Simulation summary

## Ir2PdLi3 (space group Cmmm)
hybrid DFT (HSE06) results
formation energy from the elements: 0.00 eV atom⁻¹

## orthorhombic La2Al2O2Se3S (space group Pmc21), in the unit cell of La2Ga2O2Se3S
hybrid DFT (HSE06) results
⟨dNN⟩: 2.179 Å
Al-site bond length averaged over the 2 nearest neighbours: 1.792 Å

## rhombohedral NaSr2CsCl6 (space group R3)
DFT (PBEsol) results
volume: 32.2 Å³/atom

## monoclinic ZnCd3STe3 (space group Cm)
DFT (r2SCAN) results
volume: 30.8 Å³/atom